Calculated properties

According to DD-RSH-CAM, the H$_{\mathrm{i}}$ defect in Ca$_2$Ta$_2$O$_7$ (calcium tantalum oxide) in C2/m, No. 12 has a transition level ε(1+/1-) measured from the VBM of 5.84 eV and a transition level ε(1+/1-) measured down from the CBM of 2.54 eV.

At the r2SCAN with HSE06 band edges level, the H$_{\mathrm{i}}$ defect in ZnGa$_4$As$_4$S in R3m, No. 160 shows a transition level ε(1+/1-) measured from the VBM of 0.70 eV and a transition level ε(1+/1-) measured down from the CBM of 0.72 eV.